crystal; space group; functional; density of states within about 0.2 eV of the Fermi energy [states/eV per atom]; spin polarization P close to the Fermi level [%]; largest on-site spin moment [μ_B]
MoVS4; P-6m2, #187; r2SCAN; 0.115; -48.05; 0.921